Computed values

Calculations on alpha-B6O (-1% biaxial strain in the (0001) plane) with HSE06@PBE yield a calculated band gap of 2.88 eV.
Calculations on cubic BP (-2.4% uniaxial strain along [111]) with PBE0 yield a calculated band gap of 2.59 eV. In the lab, unstrained BP (F-43m) shows a band gap of 2.0 eV (298 K).
With GW (G0W0 from PBE), we obtain for B3 AlP (+2.4% uniaxial strain along [001], other dimensions held) a calculated band gap of 2.31 eV. In the lab, unstrained AlP (sphalerite, F-43m) shows a band gap of 2.5 eV (298 K).
Calculations on zinc-blende CdS with GLLB-SC yield a calculated band gap of 2.36 eV. As measured, it has a band gap of 2.41 eV (cubic).
Calculations on ScInN2 (R3m) (+2.25% uniaxial strain along [11-20]) with PW91 yield a calculated band gap of 1.24 eV.
With GGA-PBEsol, we obtain for rhombohedral TaSiC2 (R-3m) a calculated band gap of 0.00 eV.
Calculations on trigonal Sn2Cu (P-3m1) with rVV10 yield a calculated band gap of 0.00 eV.
Calculations on trigonal CaMg2Bi2 (P-3m1) (at 4 GPa) with GLLB-SC yield a calculated band gap of 1.37 eV.
With DFT-LDA, we obtain for B1 LiBr (at 5 GPa) a calculated band gap of 5.42 eV. Measurements on LiBr (rock salt, Fm-3m) at ambient pressure find a band gap of 7.6 eV (mostly low-temperature values).
With HSE, we obtain for calcite-type ScBO3 (R-3c) (at 1.5 GPa) a calculated band gap of 6.41 eV.
Calculations on B1 PbSe with SCAN yield a calculated band gap of 0.57 eV. In the lab, PbSe (Fm-3m) shows a band gap of 0.27 eV (approximate).
Calculations on cubic NaH (Fm-3m) with HSE06@PBE yield a calculated band gap of 4.87 eV.
Calculations on trigonal Cs2Sb2Al2O7 (P-3m1) with HSE yield a calculated band gap of 4.71 eV.
With GGA-PBEsol, we obtain for Pd (at 8 GPa) a calculated band gap of 0.00 eV. In the lab, Pd (Fm-3m) at ambient pressure shows a band gap of 0 eV (a metal, no gap).
With r2SCANh, we obtain for cubic CaCl2 (Fm-3m) a calculated band gap of 6.16 eV. Experiment gives CaCl2 (Pnnm) a band gap of 10.5 eV (single crystal, XPS and quantum yield).
With DFT-LDA, we obtain for trigonal ScAlAs2 (P3m1) a calculated band gap of 1.42 eV.